- orthorhombic lutetium molybdate, substitutional Mg on the Lu site (Mg$_{\mathrm{Lu}}$), at the chemical potential limit most favorable to the defect: r²SCAN with HSE06 band edges formation energy with Fermi level in mid gap 0.87 eV
- ScInS$_{2}$ (space group #166), substitutional Ni on the Sc site (Ni$_{\mathrm{Sc}}$), at the chemical potential limit most favorable to the defect: r²SCAN with HSE06 band edges (remark: further charges may be stable) formation energy with Fermi level in mid gap 1.47 eV
- YOF (space group Pnma), interstitial O: r²SCAN with HSE06 band edges transition level above valence band (+2/+1) 0.85 eV, transition level below conduction band (+2/+1) 5.81 eV, transition level above valence band (+1/0) 0.96 eV, transition level below conduction band (+1/0) 5.70 eV, transition level above valence band (0/-2) 1.94 eV, transition level below conduction band (0/-2) 4.72 eV
- Y2MnFe (space group R3m): r²SCAN+rVV10 computed band gap 0.00 eV
- Ca2SiF8 (space group C2/m), (010) surface, ending in 2 F over Ca2SiF4, from the bulk band edges: r²SCAN electron affinity 0.57 eV
- La$_{2}$Co$_{3}$NiP$_{4}$ (space group #115), (001)-oriented surface, Co-terminated, with 2 P beneath: r²SCAN work function 4.09 eV
- Cu$_{10}$Te$_{4}$S$_{13}$ (space group #8), substitutional Sb on the Te site (Sb$_{\mathrm{Te}}$), under growth conditions most conducive to the defect, on the 2a site at (0.21, 0, 0.53): r²SCAN with HSE06 band edges formation energy with Fermi level at valence band top (charge +1) 0.99 eV, formation energy with Fermi level at valence band top (charge 0) 0.75 eV, formation energy with Fermi level at valence band top (charge -1) 0.82 eV
- HgCd$_{2}$S$_{3}$ (space group #9), interstitial H atom (H$_{\mathrm{i}}$): DD-RSH-CAM transition level above valence band (+1/0) 1.92 eV, transition level below conduction band (+1/0) 0.01 eV
- chalcopyrite silver gallium selenide, Ga vacancy (V$_{\mathrm{Ga}}$): HSE06 (remark: further charges may be stable) transition level above valence band (+2/+1) 0.17 eV, transition level below conduction band (+2/+1) 1.26 eV, transition level above valence band (+1/-1) 0.49 eV, transition level below conduction band (+1/-1) 0.95 eV, transition level above valence band (-1/-2) 0.51 eV, transition level below conduction band (-1/-2) 0.93 eV
- RhSbSe (space group #198), substitutional N on the Se site (N$_{\mathrm{Se}}$): r²SCAN with HSE06 band edges unpaired electrons (charge +1) 0.00, unpaired electrons (charge 0) 1, unpaired electrons (charge -1) 0.00
- η-AuSn$_{4}$ (space group #68), dilute Fe solute: r²SCAN (remark: it replaces Au; with a chemical potential of -0.29 eV for the replaced atom) heat of solution from its element 0.50 eV
- chalcopyrite copper gallium sulfide (space group #122), (101)-oriented surface, Cu-terminated, with S and Cu beneath, from the bulk band edges: HSE06 ionization potential 5.85 eV